tetragonal Ag1 La1 Mg1 Y1 (No. 99), (110) face, 7.9 Å slab by GGA-PBEsol → calculated bandgap 0.0 eV
trigonal In1 Sn1 Y1 (No. 156) by r²SCAN → calculated bandgap 0.0 eV
triclinic P1 S4 Sr1 (No. 2), (110) face, 10.8 Å slab by r2SCAN+rVV10 → calculated bandgap 2.6 eV
tetragonal Co3 Si1 (No. 140) by PBEsol+SOC → calculated bandgap 0.0 eV [observed: Co3 Si1 (phase not stated): band gap 0 eV (metallic, no gap)]